With HISS, we obtain for the magnesium–titanium complex (Mg(Hf)–Ti(Hf)) in monoclinic hafnia [P2_1/c, monoclinic] (net spin 0 μB at charge 0 and 1 μB at charge -1, in a metastable form at charge -1) (remark: one charge is never the lowest (negative U); such values missed their lab check) a relaxation energy in charge state 0, from the equilibrium geometry of charge state -1 of 1.22 eV, a Huang–Rhys factor for lattice relaxation after the charge-state change -1 → 0, evaluated in charge state 0 of 21, an effective phonon frequency ħΩ for charge state 0 in the 0/-1 configuration coordinate diagram of 52 meV, a relaxation energy in charge state -1, from the equilibrium geometry of charge state 0 of 1.28 eV, a Huang–Rhys factor for lattice relaxation after the charge-state change 0 → -1, evaluated in charge state -1 of 23 and an effective phonon frequency ħΩ for charge state -1 in the 0/-1 configuration coordinate diagram of 50 meV.

With DD-r²SCAN, we obtain for Ta on In's site in zinc-blende InP [F-43m] (net spin 1 μB at charge +1 and 2 μB at charge 0) (remark: such values missed their lab check) a relaxation energy in charge state +1, from the equilibrium geometry of charge state 0 of 0.13 eV, a Huang–Rhys factor for lattice relaxation after the charge-state change 0 → +1, evaluated in charge state +1 of 5.5, an effective phonon frequency ħΩ for charge state +1 in the +1/0 configuration coordinate diagram of 20 meV, a relaxation energy in charge state 0, from the equilibrium geometry of charge state +1 of 0.13 eV, a Huang–Rhys factor for lattice relaxation after the charge-state change +1 → 0, evaluated in charge state 0 of 5.5 and an effective phonon frequency ħΩ for charge state 0 in the +1/0 configuration coordinate diagram of 21 meV.

Calculations on a chromium substitutional on aluminum in rhombohedral LAO [R-3c, rhombohedral] (net spin 1 μB at charge +2 and 2 μB at charge +1) with r2SCAN meta-GGA (remark: such values missed their lab check) yield a relaxation energy in charge state +2, from the equilibrium geometry of charge state +1 of 0.65 eV, a Huang–Rhys factor for lattice relaxation after the charge-state change +1 → +2, evaluated in charge state +2 of 13, an effective phonon frequency ħΩ for charge state +2 in the +2/+1 configuration coordinate diagram of 38 meV, a relaxation energy in charge state +1, from the equilibrium geometry of charge state +2 of 0.76 eV, a Huang–Rhys factor for lattice relaxation after the charge-state change +2 → +1, evaluated in charge state +1 of 15 and an effective phonon frequency ħΩ for charge state +1 in the +2/+1 configuration coordinate diagram of 41 meV.

With HISS, we obtain for Sn on C's site next to a vacancy of C in C [Fd-3m] (net spin 2 μB at charge 0 and 1 μB at charge -1) (remark: such values missed their lab check) a relaxation energy in charge state 0, from the equilibrium geometry of charge state -1 of 0.04 eV, a Huang–Rhys factor for lattice relaxation after the charge-state change -1 → 0, evaluated in charge state 0 of 0.42, an effective phonon frequency ħΩ for charge state 0 in the 0/-1 configuration coordinate diagram of 105 meV, a relaxation energy in charge state -1, from the equilibrium geometry of charge state 0 of 0.04 eV, a Huang–Rhys factor for lattice relaxation after the charge-state change 0 → -1, evaluated in charge state -1 of 0.42 and an effective phonon frequency ħΩ for charge state -1 in the 0/-1 configuration coordinate diagram of 106 meV.

With HSE06 hybrid DFT, we obtain for interstitial hydrogen in zinc telluride (ZnTe) (net spin 1 μB at charge 0 and 0 μB at charge -1) (remark: one charge is never the lowest (negative U); from an extrapolated curve; such values missed their lab check) a relaxation energy in charge state 0, from the equilibrium geometry of charge state -1 of 1.02 eV.

With HSE06 hybrid DFT, we obtain for Sr on Ga's site in β-Ga2O3 [C2/m] (on the Ga site with 6 O neighbours at a mean 2.00 Å, net spin 1 μB at charge 0 and 0 μB at charge -1) (remark: the same atoms are lower as another defect; such values missed their lab check) a relaxation energy in charge state 0, from the equilibrium geometry of charge state -1 of 0.92 eV, a Huang–Rhys factor for lattice relaxation after the charge-state change -1 → 0, evaluated in charge state 0 of 25, an effective phonon frequency ħΩ for charge state 0 in the 0/-1 configuration coordinate diagram of 30 meV, a relaxation energy in charge state -1, from the equilibrium geometry of charge state 0 of 1.38 eV, a Huang–Rhys factor for lattice relaxation after the charge-state change 0 → -1, evaluated in charge state -1 of 34 and an effective phonon frequency ħΩ for charge state -1 in the 0/-1 configuration coordinate diagram of 36 meV.

Calculations on interstitial phosphorus in alpha-aluminum oxide with DD-RSH-CAM (remark: a lower state may be missing; this method missed its lab check on levels) yield a Franck-Condon shift d_FC for capture of an electron by a center of charge +4 of 2.14 eV, a mean phonon energy ħω for electron capture at q = +4 of 98 meV, a lower limit of the Huang-Rhys parameter for electron capture at q = +4 of 21.9, a classical electron capture barrier for charge state +4 of 2.32 eV and a vertical emission energy for radiative electron capture by the +4 state of 4.46 eV.

Calculations on Fe on Ga's site next to Sn on Ga's site in wurtzite GaN [P63mc] (net spin 5 μB at charge +1 and 4 μB at charge 0, in a metastable form at charge 0) with HISS (remark: such values missed their lab check) yield a relaxation energy in charge state +1, from the equilibrium geometry of charge state 0 of 0.63 eV, a Huang–Rhys factor for lattice relaxation after the charge-state change 0 → +1, evaluated in charge state +1 of 8.6, an effective phonon frequency ħΩ for charge state +1 in the +1/0 configuration coordinate diagram of 69 meV, a relaxation energy in charge state 0, from the equilibrium geometry of charge state +1 of 0.60 eV, a Huang–Rhys factor for lattice relaxation after the charge-state change +1 → 0, evaluated in charge state 0 of 8.7 and an effective phonon frequency ħΩ for charge state 0 in the +1/0 configuration coordinate diagram of 64 meV.

With HSE06 hybrid DFT, we obtain for a nickel substitutional on germanium in rutile germania [P4_2/mnm, tetragonal] (net spin 0 μB at charge 0 and 1 μB at charge -1) (remark: such values missed their lab check) a relaxation energy in charge state 0, from the equilibrium geometry of charge state -1 of 0.94 eV, a Huang–Rhys factor for lattice relaxation after the charge-state change -1 → 0, evaluated in charge state 0 of 14, an effective phonon frequency ħΩ for charge state 0 in the 0/-1 configuration coordinate diagram of 61 meV, a relaxation energy in charge state -1, from the equilibrium geometry of charge state 0 of 1.00 eV, a Huang–Rhys factor for lattice relaxation after the charge-state change 0 → -1, evaluated in charge state -1 of 14 and an effective phonon frequency ħΩ for charge state -1 in the 0/-1 configuration coordinate diagram of 62 meV.

With HISS, we obtain for an aluminum-on-nitrogen antisite defect in aluminum nitride (AlN) (net spin 1 μB at charge -1 and 0 μB at charge -2) (remark: such values missed their lab check) a relaxation energy in charge state -1, from the equilibrium geometry of charge state -2 of 0.72 eV, a Huang–Rhys factor for lattice relaxation after the charge-state change -2 → -1, evaluated in charge state -1 of 13, an effective phonon frequency ħΩ for charge state -1 in the -1/-2 configuration coordinate diagram of 45 meV, a relaxation energy in charge state -2, from the equilibrium geometry of charge state -1 of 0.71 eV, a Huang–Rhys factor for lattice relaxation after the charge-state change -1 → -2, evaluated in charge state -2 of 13 and an effective phonon frequency ħΩ for charge state -2 in the -1/-2 configuration coordinate diagram of 45 meV.

With HISS, we obtain for the vacancy–lithium complex (V(Ge)–Li(i)) in germanium (Ge) (net spin 2 μB at charge -1 and 1 μB at charge -2) (remark: the spin is unsure; from an extrapolated curve; such values missed their lab check) a relaxation energy in charge state -1, from the equilibrium geometry of charge state -2 of 0.21 eV and a Huang–Rhys factor for lattice relaxation after the charge-state change -2 → -1, evaluated in charge state -1 of 17.

Calculations on N on As's site next to a vacancy of As in zinc-blende GaAs [F-43m] (net spin 1 μB at charge 0 and 0 μB at charge -1, in a metastable form at charge 0) with r2SCAN meta-GGA (remark: one charge is never the lowest (negative U); from an extrapolated curve; such values missed their lab check) yield a relaxation energy in charge state 0, from the equilibrium geometry of charge state -1 of 0.48 eV.

Calculations on Co on Mg's site in MgO [Fm-3m] (net spin 1 μB at charge +2 and 0 μB at charge +1) with HSE06 hybrid DFT (remark: the spin is unsure; such values missed their lab check) yield a relaxation energy in charge state +2, from the equilibrium geometry of charge state +1 of 0.92 eV, a Huang–Rhys factor for lattice relaxation after the charge-state change +1 → +2, evaluated in charge state +2 of 12, an effective phonon frequency ħΩ for charge state +2 in the +2/+1 configuration coordinate diagram of 68 meV, a relaxation energy in charge state +1, from the equilibrium geometry of charge state +2 of 0.96 eV, a Huang–Rhys factor for lattice relaxation after the charge-state change +2 → +1, evaluated in charge state +1 of 13 and an effective phonon frequency ħΩ for charge state +1 in the +2/+1 configuration coordinate diagram of 69 meV.

With r2SCAN meta-GGA, we obtain for a nitrogen substitutional on oxygen in monoclinic zirconium dioxide [P2_1/c, monoclinic] (on the O site with 3 Zr neighbours at a mean 2.09 Å, net spin 0 μB at charge +3 and 1 μB at charge +2, in a metastable form at charge +2) (remark: one charge is never the lowest (negative U); the spin is unsure; a lower electronic state was found; from an extrapolated curve; such values missed their lab check) a relaxation energy in charge state +2, from the equilibrium geometry of charge state +3 of 3.64 eV.

Calculations on Re on Mo's site in 2H-MoS2 [P63/mmc] (net spin 0 μB at charge +1 and 1 μB at charge 0) with DD-r²SCAN (remark: such values missed their lab check) yield a relaxation energy in charge state +1, from the equilibrium geometry of charge state 0 of 0.24 eV, a Huang–Rhys factor for lattice relaxation after the charge-state change 0 → +1, evaluated in charge state +1 of 12, an effective phonon frequency ħΩ for charge state +1 in the +1/0 configuration coordinate diagram of 20 meV, a relaxation energy in charge state 0, from the equilibrium geometry of charge state +1 of 0.12 eV, a Huang–Rhys factor for lattice relaxation after the charge-state change +1 → 0, evaluated in charge state 0 of 6.9 and an effective phonon frequency ħΩ for charge state 0 in the +1/0 configuration coordinate diagram of 18 meV.

With r2SCAN meta-GGA, we obtain for a vanadium substitutional on silicon next to a silicon vacancy in 4H-silicon carbide (on the hexagonal site of Si and the quasi-cubic site of Si, net spin 1 μB at charge 0 and 2 μB at charge -1) (remark: the same atoms are lower as another defect; the spin is unsure; may be a broken-symmetry spin state; such values missed their lab check) a relaxation energy in charge state 0, from the equilibrium geometry of charge state -1 of 0.24 eV, a Huang–Rhys factor for lattice relaxation after the charge-state change -1 → 0, evaluated in charge state 0 of 3.5, an effective phonon frequency ħΩ for charge state 0 in the 0/-1 configuration coordinate diagram of 55 meV, a relaxation energy in charge state -1, from the equilibrium geometry of charge state 0 of 0.24 eV, a Huang–Rhys factor for lattice relaxation after the charge-state change 0 → -1, evaluated in charge state -1 of 3.5 and an effective phonon frequency ħΩ for charge state -1 in the 0/-1 configuration coordinate diagram of 55 meV.